Simulation summary

Ba3PtO4 (I4/mmm), -0.5% (001) biaxial strain by DFT (LDA) (remark: without LO-TO splitting) → highest zone-center phonon 670 cm-1